DFT results

trititanium aluminide (Ti<sub>3</sub>Al) in P6<sub>3</sub>/mmc by DFT (r2SCAN) => cell length a 5.746 angstrom, c-axis lattice parameter 4.631 angstrom, ρ<sub>calc</sub> 4.278 g cm⁻³, average nearest-neighbor distance 2.809 angstrom, d<sub>min</sub>(Al–first shell) 2.825 angstrom, d<sub>max</sub> from Al to its first coordination shell 2.873 angstrom; vs expt.: a = 5.77, c = 4.62 Å (DO19), density 4.2 g/cm³
Hf<sub>5</sub>Zr<sub>3</sub>Pt<sub>2</sub>Cu<sub>2</sub> in Cm, pressure: 6 GPa by DFT (r2SCAN) => cell length a 9.016 angstrom, lattice parameter b 9.024 angstrom, c-axis lattice parameter 5.894 angstrom, ρ<sub>calc</sub> 12.62 g cm⁻³, average nearest-neighbor distance 2.805 angstrom, d<sub>min</sub>(Cu–first shell) 2.791 angstrom